Simulation summary

[DFT-r2SCAN] HfSTe, two-dimensional structure, in-plane strain: +2.25%, biaxial (remark: doubtful): ionization energy = 6.0 eV
[DFT-PBE] SiGeS2Se2, sheet: ionization energy = 5.9 eV
[HSEsol] ordered Sn₀.₅Ge₀.₅S, two-dimensional structure, lattice parameters set to SnGeSe₂ values (remark: doubtful): ionization energy = 5.9 eV
[DFT-r2SCAN] ordered Cd₀.₅Zn₀.₅Cl₂, two-dimensional structure: ionization energy = 8.3 eV
[HSE06@PBE] MoSeTe, two-dimensional structure, uniaxial strain of +1.5% parallel to the shortest primitive vector (remark: doubtful): ionization energy = 4.9 eV
[DFT-HSE06] ordered Sb₂S₁.₅Se₁.₅, two-dimensional structure, in-plane strain: -1%, biaxial (remark: doubtful): ionization energy = 5.9 eV
[DFT-PBEsol] InGaSe2, sheet, +0.75% biaxial strain in its plane (remark: doubtful): ionization energy = 6.0 eV
[BLYP] GeSSe, sheet, on the lattice of SnSSe (remark: doubtful): ionization energy = 6.0 eV
[HSE06+D3(BJ)] LiCuBr₂, two-dimensional structure, +1% in-plane uniaxial strain perpendicular to the shortest lattice vector (remark: doubtful: the reference from which the result counts may be unsound): ionization energy = 6.7 eV
[DFT-PBE] tungsten disulfide (WS₂), two-dimensional structure, +2% in-plane uniaxial strain perpendicular to the shortest lattice vector: ionization energy = 5.7 eV
[DFT-r2SCAN] PbSnO₂, two-dimensional structure, uniaxial strain of +0.75% parallel to the shortest primitive vector (remark: doubtful): ionization energy = 6.0 eV
[PBE+D3] arsenic (As), two-dimensional structure: ionization energy = 4.0 eV
[DFT-PBEsol] ZrPtS4, sheet: ionization energy = 6.1 eV
[PBE0@PBE] HfZrSn₄S₁₂, two-dimensional structure, uniaxial strain of +2% parallel to the shortest primitive vector: ionization energy = 7.8 eV
[DFT (LDA)] CrPSe₄, two-dimensional structure, in-plane strain: +3%, biaxial: ionization energy = 5.4 eV
[DFT-PBE] ScSbSeTe₂, two-dimensional structure, uniaxial strain of +1% parallel to the shortest primitive vector (remark: doubtful: the k-points may have missed a band edge, or a crossing of bands): ionization energy = 5.8 eV
[vdW-DF-cx] ordered InSe₀.₅S₀.₅, two-dimensional structure (remark: doubtful): ionization energy = 6.2 eV
[DFT-PBE] InS, sheet, +3% biaxial strain in its plane: ionization energy = 6.2 eV
[DFT-r2SCAN] Zr₃S₅Se, two-dimensional structure: ionization energy = 6.5 eV
[PW91] Zn₂NI, two-dimensional structure (remark: doubtful): ionization energy = 4.6 eV
[DFT-PBE] Sb₂Se₂Te, two-dimensional structure, in-plane strain: +3%, biaxial (remark: doubtful): ionization energy = 5.7 eV
[r²SCAN+rVV10] GaS, sheet: ionization energy = 6.6 eV
[DFT-PBE] Sb₆SSe₂Te₆, two-dimensional structure (remark: doubtful): ionization energy = 5.0 eV
[DFT-HSE06] CdPbO₂, two-dimensional structure (remark: doubtful): ionization energy = 4.7 eV
[PBE0@PBE] HfZrN2I2, sheet (remark: doubtful): ionization energy = 5.8 eV
[HSE03] ordered W₀.₅Mo₀.₅Te₂, two-dimensional structure, in-plane strain: -1.2%, biaxial: ionization energy = 5.0 eV
[DFT-r2SCAN] Ga₆Te₃Se₂S, two-dimensional structure (remark: doubtful): ionization energy = 4.7 eV
[DFT-HSE06] Pt₃SSe₅, two-dimensional structure (remark: doubtful): ionization energy = 6.5 eV
[r²SCAN+rVV10] TiBr2, sheet, -1.2% uniaxial strain along a shortest lattice vector: ionization energy = 4.6 eV
[DFT (LDA)] NbWReS₆, two-dimensional structure, in-plane strain: +3.6%, biaxial: ionization energy = 5.8 eV
[SCAN] In₂AlGaSe₂Te₂, two-dimensional structure (remark: doubtful): ionization energy = 6.0 eV
[DFT-PBEsol] Sn₃SSe₅, two-dimensional structure (remark: doubtful): ionization energy = 6.0 eV